aqueous cleavage of the Si-N bond of Si(OSiH3)(NH2)2-NHSiH3 (a cluster model of silicon oxynitride) by HO2⁻ (keeping its O-O bond), 3 further explicit waters, etchant at 1 mol/L, associative path; ωB97M-V/C-PCM//B3LYP-D4 (remark: this method missed its lab check; ωB97M-V's Si-N barriers are far below those from measured etch rates); Gibbs energy barrier at 25 °C (largest rise from the reactants or any minimum reached first) 49.7 kJ/mol; log10 of the Eyring rate per bond in s⁻¹ (25 °C, 1 mol/L of etchant) 4.1
aqueous etching of the Hf–O linkage of the cluster Hf(OH)3-OTi(OH)3, a model of doped or mixed HfO2, by H3PO4, 3 further explicit waters, etchant at 1 mol/L, an alternative to the lowest path found, a path on which the metal first binds the new group; r2SCAN-D4/SMD//B3LYP-D4 (remark: this method missed its lab check; the metal has fewer neighbors than in many solids, so may react far more easily than its film; the metal may hold too few waters; ωB97M-V's barriers on metals are below measured ones; forms with a further bridge, which can be much lower, were left out); Gibbs energy barrier at 25 °C (largest rise from the reactants or any minimum reached first) 66.4 kJ/mol